Calculated properties

Calculations on tin incorporated on the gallium sublattice (Sn_{Ga}) (12-fold site) in ScPt2Ga7 intermetallic [#69] (1 out of 21) with r²SCAN yield an a-axis length of 5.982 Å, a unit-cell parameter b of 5.985 Å, a c of 19.61 Å, a mean dopant-site bond length (CN = 12) of 2.992 Å and a change in average atomic volume of 1.641 %.

With r²SCAN, we obtain for titanium niobium germanide (TiNbGe) [#139] an a-axis length of 3.775 Å and a c of 14.28 Å.

Calculations on phosphorus incorporated on the arsenic sublattice (P_{As}) (site 1 of 3) in zirconium copper arsenide (Zr2CuAs4) [#115] (1 out of 16) with r²SCAN yield an a-axis length of 3.747 Å, a c of 9.178 Å, a mean dopant-site bond length (CN = 8) of 2.708 Å and a change in average atomic volume of -0.643 %.

Calculations on indium sulfide (In5S7) [#12] with r²SCAN yield an a-axis length of 12.73 Å, a unit-cell parameter b of 3.790 Å and a c of 11.47 Å.